Computed values

DyIS [Pmmn] by HSE06 -> electronic permittivity 4.42, refractive index 2.10, birefringence 0.203, reflectance below the gap 0.126, electronic polarisability 12.9 Å³ per formula unit
BF₄Ga [Pnma] by r2SCAN -> electronic permittivity 2.39, ionic permittivity 16.2, refractive index 1.55, birefringence 0.009, reflectance below the gap 0.046, electronic polarisability 6.35 Å³ per formula unit
CaGa2Te4 [I422] by r2SCAN and r2SCAN+rVV10 -> electronic permittivity 9.28, ionic permittivity 7.36, refractive index 3.05, birefringence 0.503, reflectance below the gap 0.256, electronic polarisability 37.9 Å³ per formula unit
NiO₅Ti₂ [Cmcm] by HSE06 -> electronic permittivity 4.81, refractive index 2.19, birefringence 0.105, reflectance below the gap 0.140, electronic polarisability 12.1 Å³ per formula unit
LiO₆Si₂Ti [C2/c] by HSE06 -> electronic permittivity 3.04, refractive index 1.74, birefringence 0.020, reflectance below the gap 0.073, electronic polarisability 10.3 Å³ per formula unit
Nowotny–Juza AsLiMg by HSE06 -> electronic permittivity 6.95, refractive index 2.64, birefringence 0.000, reflectance below the gap 0.202, electronic polarisability 9.29 Å³ per formula unit
Ba3Pt2ZrO9 [P63/mmc] by HSE06 -> electronic permittivity 4.79, refractive index 2.19, birefringence 0.170, reflectance below the gap 0.139, electronic polarisability 28.6 Å³ per formula unit
HgMg₃Se₄ [Pmn2₁] by r2SCAN and r2SCAN+rVV10 -> electronic permittivity 5.17, ionic permittivity 3.66, refractive index 2.27, birefringence 0.032, reflectance below the gap 0.151, electronic polarisability 29.7 Å³ per formula unit
GeO₆PdTe [P-31c] by r2SCAN and HSE06 -> electronic permittivity 4.47, ionic permittivity 5.22, refractive index 2.11, birefringence 0.060, reflectance below the gap 0.128, electronic polarisability 13.2 Å³ per formula unit
Al₂CaO₆Si [Cc] by HSE06 -> electronic permittivity 2.92, refractive index 1.71, birefringence 0.031, reflectance below the gap 0.068, electronic polarisability 9.80 Å³ per formula unit [experimental value: Al2CaO6Si (clinopyroxene, C2/c): refractive index = 1.735 (at 589 nm, greatest principal value)]
Ba₃CoO₅ [I4/mcm] by r2SCAN+U and HSE06 (remark: has imaginary modes) -> electronic permittivity 4.24, refractive index 2.06, birefringence 0.077, reflectance below the gap 0.120, electronic polarisability 19.2 Å³ per formula unit, highest polar longitudinal frequency 714 cm-1
Na2Tm2B2TeO10 [P21/c] by r2SCAN -> electronic permittivity 3.17, ionic permittivity 6.30, refractive index 1.78, birefringence 0.029, reflectance below the gap 0.079, electronic polarisability 19.9 Å³ per formula unit
Ba₂Nb₂O₇ [Cmc2₁] by r2SCAN -> electronic permittivity 4.42, ionic permittivity 78.0, refractive index 2.10, birefringence 0.142, reflectance below the gap 0.126, electronic polarisability 21.0 Å³ per formula unit
Ba₂O₆SnV [I4/mmm] by HSE06 -> electronic permittivity 4.77, refractive index 2.18, birefringence 0.085, reflectance below the gap 0.138, electronic polarisability 17.6 Å³ per formula unit
CaLa3Ti4O12 [Pm] by PBEsol+U -> electronic permittivity 5.62, ionic permittivity 22.4, refractive index 2.37, birefringence 0.023, reflectance below the gap 0.165, electronic polarisability 35.4 Å³ per formula unit
Ca4PrO(BO3)3 [Cm] by r2SCAN (remark: has imaginary modes) -> electronic permittivity 3.05, refractive index 1.75, birefringence 0.033, reflectance below the gap 0.074, electronic polarisability 22.4 Å³ per formula unit, highest polar longitudinal frequency 1357 cm-1
CaGeO₆Se [P312] by HSE06 -> electronic permittivity 3.26, refractive index 1.81, birefringence 0.165, reflectance below the gap 0.082, electronic polarisability 10.7 Å³ per formula unit
O₅PW [P2₁2₁2₁] by HSE06 -> electronic permittivity 4.18, refractive index 2.04, birefringence 0.337, reflectance below the gap 0.118, electronic polarisability 11.9 Å³ per formula unit
HgInPSe [R3m] by HSE06 -> electronic permittivity 9.53, refractive index 3.09, birefringence 0.094, reflectance below the gap 0.261, electronic polarisability 19.1 Å³ per formula unit
BaF₁₂Sb₂ [P-1] by HSE06 -> electronic permittivity 2.16, refractive index 1.47, birefringence 0.021, reflectance below the gap 0.036, electronic polarisability 13.9 Å³ per formula unit
AgCa₂FeO₃Se [P4/nmm] by r2SCAN and PBEsol+U (remark: has imaginary modes) -> electronic permittivity 6.96, refractive index 2.64, birefringence 0.103, reflectance below the gap 0.203, electronic polarisability 19.1 Å³ per formula unit, highest polar longitudinal frequency 744 cm-1
Ag₂O₆TeZr [R-3] by r2SCAN -> electronic permittivity 4.84, ionic permittivity 16.9, refractive index 2.20, birefringence 0.031, reflectance below the gap 0.141, electronic polarisability 16.5 Å³ per formula unit
CuPS₄Sr [I-4] by HSE06 -> electronic permittivity 4.75, refractive index 2.18, birefringence 0.158, reflectance below the gap 0.138, electronic polarisability 22.3 Å³ per formula unit
BaCa₂O₁₂Y₆ [P-6] by HSE06 -> electronic permittivity 3.73, refractive index 1.93, birefringence 0.028, reflectance below the gap 0.101, electronic polarisability 34.6 Å³ per formula unit
CsPO2F2 [Pnma] by r2SCAN -> electronic permittivity 2.09, ionic permittivity 2.43, refractive index 1.45, birefringence 0.045, reflectance below the gap 0.033, electronic polarisability 7.32 Å³ per formula unit
MgCdS2 [P-4m2] by HSE06 -> electronic permittivity 4.39, refractive index 2.10, birefringence 0.010, reflectance below the gap 0.125, electronic polarisability 12.2 Å³ per formula unit
C₃In₂N₆ [R-3c] by HSE06 -> electronic permittivity 3.68, refractive index 1.92, birefringence 0.564, reflectance below the gap 0.099, electronic polarisability 17.5 Å³ per formula unit
Ca₂O₉P₂Ti [Cc] by HSE06 -> electronic permittivity 3.30, refractive index 1.82, birefringence 0.072, reflectance below the gap 0.084, electronic polarisability 16.5 Å³ per formula unit
BiO₇Y₃ [Cmcm] by r2SCAN -> electronic permittivity 4.47, ionic permittivity 17.0, refractive index 2.11, birefringence 0.046, reflectance below the gap 0.128, electronic polarisability 19.5 Å³ per formula unit
BaNiO₂ [Cmcm] by r2SCAN+U -> electronic permittivity 4.58, ionic permittivity 28.0, refractive index 2.14, birefringence 0.329, reflectance below the gap 0.132, electronic polarisability 8.16 Å³ per formula unit
BaO₅PdPr₂ [P4/mbm] by r2SCAN -> electronic permittivity 5.22, ionic permittivity 19.1, refractive index 2.28, birefringence 0.098, reflectance below the gap 0.153, electronic polarisability 19.3 Å³ per formula unit
AlMo₂NaO₈ [C2/c] by HSE06 -> electronic permittivity 3.04, refractive index 1.74, birefringence 0.026, reflectance below the gap 0.074, electronic polarisability 16.2 Å³ per formula unit